{"formula": "rhombohedral SrTa₃O₆", "sg": "R3m", "xc": "HSE06", "DOS near E_F (about ±0.4 eV) [states/eV per atom]": 0.278}
{"formula": "tetragonal Ba₄AgZn", "sg": "P4/mmm", "xc": "r2SCAN+SOC", "DOS near E_F (about ±0.4 eV) [states/eV per atom]": 0.984}
{"formula": "orthorhombic Y₂Au", "sg": "Pnma", "case": "palladium substituting for gold, on 1 of 8 sublattice sites", "xc": "r2SCAN+SOC", "DOS near E_F (about ±0.4 eV) [states/eV per atom]": 0.798}
{"formula": "Sn5Ge4Si3", "sg": "Cm", "case": "Bi substituting for Sn (next to 1 Ge and 3 Sn), 1 in 15", "xc": "LDA", "DOS near E_F (about ±0.4 eV) [states/eV per atom]": 0.234}
{"formula": "RuCo3Ge3Si", "sg": "R3", "xc": "r2SCAN+rVV10", "DOS near E_F (about ±0.4 eV) [states/eV per atom]": 0.347, "DOS spin polarization near E_F [%]": -12.04, "max. atomic spin moment m_s [μ_B]": 1.052}
{"formula": "tetragonal NbPd₁₂Sn₃", "sg": "P4/mmm", "xc": "rSCAN", "DOS near E_F (about ±0.4 eV) [states/eV per atom]": 0.357}
{"formula": "orthorhombic Ti₅As₂S", "sg": "Pbam", "case": "phosphorus substituting for sulfur, on 1 of 4 sublattice sites", "xc": "BEEF-vdW", "DOS near E_F (about ±0.4 eV) [states/eV per atom]": 0.771}
{"formula": "tetragonal Hf₃Ti₃C₂N₄", "sg": "P4mm", "case": "oxygen substituting for nitrogen (site 3 of 4), on 1 of 16 sublattice sites", "xc": "PBEsol", "DOS near E_F (about ±0.4 eV) [states/eV per atom]": 0.281}
{"formula": "orthorhombic Zr₂Cu₃AgSi₄", "sg": "C222", "xc": "PBEsol", "remark": "doubtful: it relaxed to a cell whose proportions differ from the given one's by over 8%", "DOS near E_F (about ±0.4 eV) [states/eV per atom]": 0.267, "energy of mixing ΔE_mix (reference states: ZrCu₂Si₂ and ZrAg₂Si₂, both in space group I4/mmm) [meV/atom]": 20.15}
{"formula": "trigonal NbW₃S₅Se₃", "sg": "P3m1", "xc": "GAM", "DOS near E_F (about ±0.4 eV) [states/eV per atom]": 0.212}
{"formula": "orthorhombic Au₁₂In₃Bi", "sg": "Amm2", "case": "neutral gold vacancy defect (site 4 of 7), supercell size: 32 atoms", "xc": "r2SCAN", "DOS near E_F (about ±0.4 eV) [states/eV per atom]": 0.283}
{"formula": "hexagonal Sc₃P₂Bi", "sg": "P6₃/mmc", "case": "hafnium substituting for scandium (3-fold site), on 1 of 18 sublattice sites", "xc": "HSE06", "DOS near E_F (about ±0.4 eV) [states/eV per atom]": 0.298}
{"formula": "tetragonal ScRhPtSn", "sg": "I4̄m2", "case": "silver substituting for rhodium, on 1 of 8 sublattice sites", "xc": "HSE06", "DOS near E_F (about ±0.4 eV) [states/eV per atom]": 0.286}
{"formula": "monoclinic Hf₂TiCu₄Si₄", "sg": "C2/m", "case": "neutral silicon vacancy defect (next to 6 Cu, 2 Hf and 1 Ti), supercell size: 33 atoms", "xc": "TM", "DOS near E_F (about ±0.4 eV) [states/eV per atom]": 0.469}
{"formula": "monoclinic Mg₆RhAg", "sg": "C2/m", "case": "gold substituting for magnesium (13-fold site), on 1 of 24 sublattice sites", "xc": "PBEsol", "DOS near E_F (about ±0.4 eV) [states/eV per atom]": 0.352}
{"formula": "hexagonal Cr₂MoVN₄", "sg": "P6̄m2", "xc": "r2SCAN+rVV10", "DOS near E_F (about ±0.4 eV) [states/eV per atom]": 0.473}